Li2VF6 [P42/mnm, #136]
functional: r²SCAN+rVV10
formation energy per atom: -3.24 eV atom⁻¹

Cs3Ta2As4O12I [R-3, #148]
functional: DFT-r2SCAN
formation energy per atom: -2.02 eV atom⁻¹